Simulation summary

With r2SCAN on r2SCAN+rVV10 geometries, we obtain for a surface Ti atom (bonded to 5 O, and to Cl of the adsorbate; 1.6 Å below the adsorbate-free surface's top heavy atom; one of 3 alike) beside intact adsorbed ZrCl4 on hydroxylated anatase TiO2(001) at a terminal OH coverage of 4.7 nm⁻² (surface coverage 0.78 nm⁻²) (remark: the real surface's full reconstruction is left out; less sure, as electrons probably drifted into a level that the hole pulls down) a Q_Bader of Ti (final state, incl. core-hole charge) of 2.07 e.